Calculated properties

[r²SCAN] TiPt3 on InP(001): interface energy = 0.68 J/m²
[r²SCAN+rVV10 with HSE06 band edges] Hf (0001) bonded to LaScO3 (100) (orthorhombic perovskite structure): electron barrier = 1.31 eV
[r²SCAN+rVV10 with HSE06 band edges] layered perovskite Ca3Ti2O7 (100) on a cubic ZnSe (100) substrate: valence offset (film less substrate) = -1.85 eV, conduction offset (film less substrate) = -0.16 eV
[r²SCAN with HSE06 band edges] interface between HfRh and c-BN (001) (remark: this method failed its lab check): electron barrier = 3.03 eV, hole barrier = 2.75 eV
[r²SCAN+rVV10 with HSE06 band edges] monolayer α-In2Se3 (octahedral In down) on MoSi2(110) (remark: this method failed a lab check: a barrier's change between two contacts, against spectra): electron barrier = -0.558 eV, hole barrier = 2.096 eV
[r²SCAN+rVV10] 1L-MoTeS/1L-MoxW1−xTe2 (x = 0.75): binding energy = 18.00 meV/Å², spacing = 3.56 Å, interface dipole = 0.216 eV
[r²SCAN+rVV10 with HSE06 band edges] tetragonal Hf3Ge (110)/rhombohedral NdAlO3 (10-14) contact (remark: this method failed a lab check: a barrier's change between two metals on one substrate; 4f levels left out): electron barrier = 1.26 eV, hole barrier = 4.41 eV
[r²SCAN+rVV10 with HSE06 band edges] orthorhombic Ca3GeO (100) on an orthorhombic Ag2GeO3 (001) substrate: valence offset (film less substrate) = 1.58 eV, conduction offset (film less substrate) = 0.95 eV